{"compound": "GeMn5NiSn", "space_group": "Amm2, #38", "method": "DFT (PBE)", "lattice constant a [Å]": 4.208, "cell parameter along the b axis [Å]": 5.331, "unit cell dimension c [Å]": 9.214, "density [g/cc]": 8.430, "average nearest-neighbor distance [Å]": 2.506}